Calculated properties

| crystal | space group | system | functional | remark | result |
|---|---|---|---|---|---|
| tantalum nitride Ta$_{4}$N$_{5}$ | I4/m, tetragonal | Bi diffusing interstitially | PBEsol on r2SCAN geometries | not checked against measurements; a lower path may be missing | migration barrier (along [001]) 4.80 eV; upper bound on the migration barrier (in all three dimensions) 5.19 eV; solution energy at the highest saddle (against bulk Bi) 12.42 eV; migration barrier as a true interstitial, never resting on a host atom's site 4.86 eV |
| slab model of the orthorhombic Pca21 Hf$_{0.5}$Zr$_{0.5}$O$_{2}$ (111) surface (free-standing, 6 cation layers) | - | polar axis c, Hf and Zr in alternate planes, with 1 × (OH⁻ added on the positive face and H⁺ added on the negative face), doped with 2 Y for Hf and 1 O vacancy per 45 Å² cell, dopants in the middle layers | LDA on r2SCAN+rVV10 geometries | not checked against measurements; the doped film is only metastable | solution energy (taking up bixbyite Y2O3 and giving off monoclinic HfO2) 0.213 eV per Y |